{"formula": "monoclinic ZrO2", "sg": "P21/c", "case": "As on O's site, charge 0, spin 1/2, on the O site with 3 Zr at a mean 2.09 Å, about C1 symmetry, nucleus: Zr with 6 O at 2.07 to 2.29 Å and 1 As at 2.53 Å, 2.53 Å from the atom with the most spin", "xc": "PBEsol on HSE06 geometries", "remark": "this charge is never the stable one", "quadrupole interaction constant eQV_zz/h for zirconium-91 [MHz]": 34.2, "atomic spin population (Voronoi partitioning) [electrons]": 0.074}
{"formula": "HfZrO4", "sg": "Pc", "case": "vacancy of Hf, polar orthorhombic phase, Hf and Zr in alternate (001) planes, charge -3, spin 1/2, about C1 symmetry, nucleus: Zr with 7 O at 2.03 to 2.31 Å, 4.14 Å from the atom with the most spin", "xc": "DD-PBE0 on HSE06 geometries", "remark": "this charge is never the stable one", "quadrupole interaction constant eQV_zz/h for zirconium-91 [MHz]": 23.8, "atomic spin population (Voronoi partitioning) [electrons]": 0.008}